Computed values

Task: estimate the r2SCAN+rVV10 result for AgCdTe₂Tl (I4̄m2, #119).
Answer: cell volume per atom 29.5 Å³ per atom